crystal & case & method & remark & result \\
\hline
(110) facet of ZnF₂ & ligand transfer F* + SiCl2(CH3)2 → Cl* + SiFCl(CH3)2, which hands Cl to a top Zn atom (originally bonded to 5 F), in-plane supercell area: 1.65 nm2 & r2SCAN+rVV10 & - & zero-point vibrational energy correction to the barrier from the adsorbed state 0.00 eV; change in zero-point energy from the separated reactants to the transition state 0.02 eV; change in zero-point energy on adsorption, before reaction 0.02 eV; ΔE_ZPE for the reaction, from isolated reactants to isolated products 0.00 eV \\
Ge(110), with one H on each top Ge atom & etch step (*Ge)(*GeH)2GeH + H2O(g) → (*GeH)2GeH(OH) + *GeH (H2O breaking the Ge-Ge back bond), 1.36 nm² cell & r2SCAN+rVV10 & the saddle covers only a later part of the step & ZPE(TS) − ZPE(adsorbed reactant) -0.08 eV; vibrational zero-point correction to the saddle-point energy relative to the infinitely separated reactants -0.05 eV \\
Si(100)-(2×1) fully covered by NH₂–Si–Si–H dimers, all oriented the same way within the row & etch step (*Si)2(*SiH)Si(NH2) + HF(g) + H2O(g) → (*Si)2SiF(NH2) + *SiH2 + H2O(g) (HF breaking the Si-Si dimer bond, with H2O as the proton's relay), lateral cell size: 1.18 nm² & r2SCAN+rVV10 & - & ZPE(TS) − ZPE(adsorbed reactant) -0.12 eV; vibrational zero-point correction to the saddle-point energy relative to the infinitely separated reactants 0.07 eV; zero-point correction ΔE_ZPE to the adsorption energy of the co-adsorbed reactant pair 0.19 eV; ZPE(separated products) − ZPE(separated reactants) 0.03 eV \\
silanol-terminated alpha-quartz SiO₂ (0001) surface, 9.7 OH nm⁻², all geminal & etch step (*O)SiF3 + H2O(g) → *OH + SiF3(OH)(g) (H2O breaking the last Si-O back bond; once the site has reacted with 1 HF), in-plane supercell area: 1.44 nm2 & r2SCAN+rVV10 & - & zero-point vibrational energy correction to the barrier from the adsorbed state -0.11 eV; change in zero-point energy from the separated reactants to the transition state 0.01 eV; change in zero-point energy on adsorption, before reaction 0.11 eV; ΔE_ZPE for the reaction, from isolated reactants to isolated products 0.05 eV \\